Computed values

Calculations on CsCl-type CoFe with DFT-LDA yield a net magnetic moment μ of 2.20 μB/atom. In experiments on CoFe (Pm-3m), the saturation moment per atom is 2.5 μB (ordered CsCl type, 298 K, atomically ordered, approximate value). With rVV10, we obtain for MnFePBr (Pmm2) a net magnetic moment μ of 0.96 μB/atom. Calculations on Co$_{3}$Ir$_{6}$Ag$_{2}$Cu (Pm) with DFT (PBE) yield a net magnetic moment μ of 0.42 μB/atom. With DFT-LDA, we obtain for a 2D sheet of LiAgReI$_{6}$ (R3) (1 layer) a net magnetic moment μ of 0.33 μB/atom. Calculations on a (110) slab of cubic double perovskite Ba$_{2}$CaOsO$_{6}$ (11.9 Å film) with DFT (PBE) (remark: doubtful) yield a net magnetic moment μ of 0.20 μB/atom. With DFT (PBE), we obtain for a (100) slab of Ni$_{3}$Pd (Pmmn) (6.3 Å film) a net magnetic moment μ of 0.63 μB/atom. Calculations on a (11-20) slab of CrMnTe$_{2}$ (P-3m1) (6.1 Å film) with DFT (PBEsol) yield a net magnetic moment μ of 1.83 μB/atom. Calculations on Fe$_{2}$As (P4/nmm) with r2SCAN meta-GGA yield a net magnetic moment μ of 1.62 μB/atom. With DFT (PBE), we obtain for Mn$_{2}$CdSi (P4/mmm) a net magnetic moment μ of 1.13 μB/atom. With DFT (PBEsol), we obtain for L12 TiCo3 (Pm-3m) a net magnetic moment μ of 0.57 μB/atom. With DFT-LDA, we obtain for a sheet of VPt3Se8 (P-3m1) (1 layer) a net magnetic moment μ of 0.09 μB/atom. Calculations on a (111) slab of Cu3Au-type VPt$_{3}$ (6.7 Å film) with BLYP yield a net magnetic moment μ of 0.27 μB/atom. With HSE06 hybrid DFT, we obtain for TiCo2InN (P4/mmm) a net magnetic moment μ of 0.80 μB/atom. Calculations on a (001) slab of FeB-type MnB (6.1 Å film) with r2SCAN meta-GGA yield a net magnetic moment μ of 1.24 μB/atom. Calculations on a (101) slab of Co$_{2}$B (I4/mcm) (8.1 Å film) with DFT-LDA yield a net magnetic moment μ of 0.63 μB/atom. With rVV10, we obtain for a thin film exposing the (110) face of Co$_{2}$Pd (about 7 Å thick ({100} on the underlying cubic axes), with Ag for the outermost Pd) a net magnetic moment μ of 1.21 μB/atom. With DFT-LDA, we obtain for a (111) slab of L12 MnNi$_{3}$ (4.0 Å film) a net magnetic moment μ of 1.34 μB/atom. Calculations on the (11-20) surface of CdCrSe2 (R3m) (8.3 Å film) with DFT (PBEsol) yield a net magnetic moment μ of 1.00 μB/atom. Calculations on a (110) slab of FeNiZnSn (P4mm) (6.4 Å film) with WC yield a net magnetic moment μ of 0.67 μB/atom. With revTPSS, we obtain for SrPbZrRuO$_{6}$ (I-4) a net magnetic moment μ of 0.20 μB/atom. Calculations on the (11-20) surface of EuGe2 (P6/mmm) (11.0 Å film) with DFT (PBE) yield a net magnetic moment μ of 2.33 μB/atom. With DFT (PBE), we obtain for Co$_{3}$Ir (Pm-3m) a net magnetic moment μ of 1.45 μB/atom. Calculations on Ta$_{2}$NbVSe$_{16}$ (I422) with AM05 yield a net magnetic moment μ of 0.03 μB/atom. With RPBE, we obtain for a thin film exposing the (110) face of FeAl (about 8 Å thick, with Rh for the outermost Al) a net magnetic moment μ of 1.47 μB/atom.